Simulation summary

According to PET-OMAD-S (machine-learned potential), Ge_Si[0] (site 4 of 4) in Ge7Si4C (Cm, No. 8) (36-atom cell, chemical potentials of the pure elements) has an E_form of 0.00 eV.

According to AM05, V_Zr[0] (site 3 of 3) in Zr2S3 (C2/m, No. 12) (30 atoms per supercell) has an electronic density of states near the Fermi level (within about 0.4 eV) of 0.347 states/eV per atom.

At the DFT (PBEsol) level, Ni_Zr[0] (next to 5 As, 1 Ni and 4 Pd) in NiPd3Zr3As4 (Pm, No. 6) (33-atom cell, chemical potentials of the pure elements) shows an E_form of 3.14 eV.

In the lab, CuSbS2 (Pnma) shows an optical gap of 1.5 eV (surface oxidised to antimony oxide, optical measurements). At the DFT (PBEsol) level, CuSbS2 (P-1) shows a calculated widest band gap in the vicinity of the Fermi level of 0.755 eV and a calculated electronic gap between occupied and empty levels of 0.755 eV.

According to rev-vdW-DF2, Nb_V[0] in V2Nb (Fd-3m, No. 227) (24 atoms per supercell) has an electronic density of states near the Fermi level (within about 0.4 eV) of 1.160 states/eV per atom.

According to vdW-DF3-opt2, a free-standing 2D crystal of Tl2SrO2 (R-3m, No. 166) (3L) has an ionization energy of 5.16 eV.

According to DFT (r2SCAN), Hg4Pd3 (Immm, No. 71) has a volume of 18.6 Å^3/atom.

According to DFT (PBEsol), a (110) slab of Zr2Hf2N3 (C2/m, No. 12) (thickness t = 9.2 Å) has an electronic density of states near the Fermi level (within about 0.2 eV) of 0.565 states/eV per atom.